With r²SCAN, we obtain for Ta₂AcRbO₇ (P4/mmm) a shear modulus μ of 30 GPa and a Young's modulus of 81 GPa.
Calculations on Cu₂SiSe₃ (Cc) with r²SCAN yield a shear modulus μ of 31 GPa and a Young's modulus of 81 GPa.